cubic SiC [F4̄3m], Ni substituting for Si at the C core of the Lomer edge dislocation, Burgers vector 1/2⟨110⟩, line along ⟨110⟩, glide plane (001), core structure: 5/7 ring, one defect per 12.3 Å of line / dielectric-dependent r2SCAN hybrid on r2SCAN geometries (remark: the same calculation in r2SCAN missed its lab check in Si; the crystal between the cell's cores is strongly sheared) / binding energy to the dislocation in charge state -1 (positive = attractive): 1.13 eV